According to B1WC, Rb2Ga2SiGe (space group No. 187) (+1% (0001) biaxial strain) has a calculated smallest direct gap of 0.870 eV.
According to DFT (LDA), Sc2Se3 (space group No. 166) has a calculated smallest direct gap of 1.580 eV. Measurements on Sc2Se3 (Fddd) find a band gap of 2.13 eV.
According to revM11, PtZnF6 (space group No. 148) has a calculated smallest direct gap of 10.48 eV.
According to LC-ωPBE, zinc-blende AlP has a calculated smallest direct gap of 9.056 eV. Experiment gives it a smallest direct gap of 3.56 eV (300 K).
At the DFT-r2SCAN level, CaTlAlS4 (space group No. 63) shows a calculated smallest direct gap of 0.989 eV.
At the r2SCAN+rVV10 level, KAuC2 (space group No. 131) (+1.2% (001) biaxial strain) shows a calculated smallest direct gap of 2.210 eV.
According to optB88-vdW, YIn2ScO6 (space group No. 1) has a calculated smallest direct gap of 2.640 eV.
At the HISS level, CsMgSbBr6 (space group No. 149) (pressurized to 3 GPa) shows a calculated smallest direct gap of 3.647 eV.
According to GW (G₀W₀@HSE06), Cu2CdSiSTe2Se (space group No. 8) has a calculated smallest direct gap of 1.290 eV.
According to WC, RbAg2CuS2 (space group No. 139) (same cell size and shape as RbNa2CuS2) (remark: doubtful: the gap is so narrow that the bands may be crossed or inverted) has a calculated smallest direct gap of 0.764 eV.
According to DFT-HSE06, NaCaCdBi (space group F-43m) has a calculated smallest direct gap of 0.288 eV.
At the GW (G₀W₀@r2SCAN) level, Cu3VS3Se (space group No. 160) shows a calculated smallest direct gap of 2.378 eV.